Computed values

crystal, system, functional, calculated VBM–CBM gap [eV]
BiKMg, "slab model of the (100) surface, ~7 Å thick, indexed on the ordered crystal's axes", DFT-HSE06, 0.83